Task: estimate the r²SCAN+rVV10 result for the reaction MoO2Cl2 → MoO2Cl* + Cl* at a full inhibitor layer of butanethiol (bound by BuSH + F* → C4H9S* + HF; 4.2 per nm²) on amorphous HfO2 with 6.7 F per nm² (1.19 nm² cell) (remark: not checked against measurements; one patch of a glass that a learned potential made; other bonds change too; the slab has a lower form).
Answer: ΔE, separated reactants → adsorbed products -0.30 eV

Task: estimate the HSE06-D3(BJ)//r²SCAN+rVV10 result for the reaction Ru(tmm)(CO)3 → RuC7H6O3* (in which the surface's O-H bond parts; Ru(tmm)(CO)3 = tricarbonyl(trimethylenemethane)ruthenium) at a full inhibitor layer of aniline (bound by aniline + OH* → C6H6N* + H2O; 3.3 per nm²), less one molecule per cell, on hydroxylated hexagonal La2O3(0001), with 10.0 OH per nm² (1.20 nm² cell) (remark: not checked against measurements; other bonds change too; the slab has a lower form; the surface has many forms, and lower ones may exist).
Answer: ΔE, separated reactants → adsorbed products -0.85 eV